HgCd₄Te₅ (R3m), [112̄0]–[0001] shear strain: +3%
functional: r2SCAN
strain energy per atom: 1.205 meV atom⁻¹
shearing stress: 0.364 GPa

TiTe₂ (P6₃mc), under biaxial strain of +4.5% in the (0001) plane
functional: r2SCAN
electronic density of states near the Fermi level (within about 0.2 eV): 0.495 states/eV per atom

ScBa₂O₃Cl (P4/nmm)
functional: r2SCAN
CBM effective mass: 0.60 m₀

KScS2 (P-3m1)
functional: PBEsol
CBM effective mass: 0.77 m₀

IO₂F (Cc), under biaxial strain of +2% in the (010) plane
functional: PET-OMat-S+D3(BJ) (machine-learned potential)
lowest optical phonon frequency at Γ (imaginary shown as negative): 77.12 cm-1

SnSeS₄ (P2/m), under 4 GPa pressure
functional: PBE0
calculated minimum direct band gap: 2.713 eV

AlIn₄PAs₄ (Imm2), under 3 GPa pressure
functional: HSE06
maximum distance from In to its first-shell neighbors: 2.599 angstrom
volume strain ε_V: -4.202 %

Ga2Al2PAs3 (Pmm2)
functional: r2SCAN
formation energy per atom: -0.56 eV/atom

TiAlO3 (R-3), +0.5% biaxial strain in the (0001) plane
functional: PBEsol
atomic volume: 9.5 A^3/atom

anti-CdI2-type Ti₂O, [112̄0]–[11̄00] shear strain: +3%
functional: PBEsol
remark: without LO-TO splitting
top zone-centre optical mode: 512 cm-1

AlTiAu₂ (P4/mmm)
functional: r2SCAN
magnetization M: 0.28 μB per atom

Na₂Rb₂SeTe (P4mm), lattice parameters set to Cs₂Na₂SeTe values
functional: r2SCAN
calculated minimum direct band gap: 2.247 eV